DFT results

Ca/Si co-substituted AlN in the layered hexagonal phase, kept flat, with cation-site fractions of 25% and 25%, respectively, zero external stress, random alloy modelled by one Al24Ca12Si12N48 SQS / PBEsol (remark: not checked against measurements) / total energy difference with respect to the wurtzite phase: 270.5 meV per formula unit